Cs$_{2}$Zn$_{2}$SbP (space group Pmma) by DFT-PBEsol -> E$_{rel}$ (reference: P-6m2 ordering, 0% unlike pairs) -37.36 meV atom⁻¹
ordered W$_{0.5}$Mo$_{0.5}$Se$_{2}$ (space group P-6m2), P-6m2 ordered phase, 50% dissimilar pairs by rev-vdW-DF2 -> E$_{rel}$ (reference: P-6m2 ordering, 0% unlike pairs) -1.091 meV atom⁻¹
ordered W$_{0.5}$Mo$_{0.5}$S$_{2}$ (space group Pmmn) by RPA@r²SCAN -> E$_{rel}$ (reference: P-6m2 ordering, 0% unlike pairs) -0.051 meV atom⁻¹
Ba$_{2}$Cu$_{2}$BiAs (space group Pmma) by DFT-PBEsol -> E$_{rel}$ (reference: P-6m2 ordering, 0% unlike pairs) -11.13 meV atom⁻¹